According to PBEsol on HSE06 geometries, the complex formed by an Al substitutional on Ga and a Be substitutional on Ga in monoclinic gallium sesquioxide (charge 0, spin 1/2, on the Ga site with 4 O at a mean 1.84 Å and the Ga site with 6 O at a mean 2.00 Å, about C1 symmetry, nucleus: Be with 3 O at 1.60 to 1.65 Å, part of the defect, 2.01 Å from the atom with the most spin) has a ⁹Be Fermi contact parameter of 2.07 MHz, a ⁹Be anisotropic hyperfine parameter b (A∥ = a + 2b) of -0.61 MHz, a ⁹Be nuclear quadrupolar coupling constant CQ of 1.19 MHz and a Voronoi atomic spin population ρ of -0.007 electrons.